Computed values

## Mg$_2$CdSe$_3$ in #12
GGA-PBEsol results
remark: doubtful: a label or description may not fit the structure that was computed
CdSe–MgSe mixing energy (P3121 endmembers as reference): 17.26 meV/atom

## MgCd$_2$Se$_3$ in #5
r²SCAN results
remark: doubtful: a label or description may not fit the structure that was computed
CdSe–MgSe mixing energy (P3121 endmembers as reference): 35.55 meV/atom